- Bi$_{2}$GdO$_{4}$At (#123): r2SCAN meta-GGA electron density-of-states effective mass 0.21 m0, effective DOS N$_{c}$ (T = 300 K) 2.3e+18 per cm³, energy difference from the first conduction band to the next with the same spin 1.66 eV, m$_{h}$* 0.52 m0, density of states effective mass of holes 2.7 m0, N$_{V}$ (300 K) 1.1e+20 per cm³